DFT results

compound, space group, system, method, remark, result
cooperite (PtS), -, calculated at 300 K, DFT (r2SCAN), -, median free path of the heat carriers 190 nm; median speed of heat-carrying phonons 2.5 km s⁻¹; median relaxation time of heat-carrying phonons 71 ps
CaAg2F8, "I422, #97", -, r²SCAN with spin–orbit coupling, -, intrinsic σ/τ at 900 K 0.00021 ×10¹⁸ per Ω m s
SrMnF5, "C2/c, #15", -, r²SCAN+U, -, mean vibrational wavenumber of the Sr sublattice 144 1/cm; mean vibrational wavenumber of the Mn sublattice 310 1/cm; mean vibrational wavenumber of the F sublattice 268 1/cm
CaRu2P2, "I4/mmm, #139", -, DFT (r2SCAN), -, root-mean-square displacement of Ca along one axis at 0 K 0.051 angstrom; root-mean-square displacement of Ru along one axis at 0 K 0.033 angstrom; root-mean-square displacement of P along one axis at 0 K 0.045 angstrom
SrMgSn, "Pnma, #62", -, DFT (r2SCAN), -, root-mean-square displacement of Sr along one axis at 298 K 0.107 angstrom; root-mean-square displacement of Mg along one axis at 298 K 0.113 angstrom; root-mean-square displacement of Sn along one axis at 298 K 0.097 angstrom
demicheleite-(Br) (BiSBr), -, -, r²SCAN+rVV10 and r²SCAN, -, electron polaron coupling constant α 1.89; electron-polaron binding energy Eb 35 meV; polaronic electron mass 0.63 m₀; Frohlich coupling strength for holes 2.58; Eb (hole polaron) 49 meV; m_pol (holes) 1.5 m₀
CaZnO2, "Pnma, #62", hole transport, r²SCAN with spin–orbit coupling, -, maximum power factor divided by relaxation time at room temperature 26 ×10¹⁰ W/(m K² s); maximum power factor divided by relaxation time at 600 K 51 ×10¹⁰ W/(m K² s); maximum power factor divided by relaxation time at 900 K 65 ×10¹⁰ W/(m K² s)
Ba2SrCaS4, "P2/m, #10", -, r²SCAN+rVV10, without LO-TO splitting, highest phonon wavenumber at q = 0 (without LO–TO splitting) 255 1/cm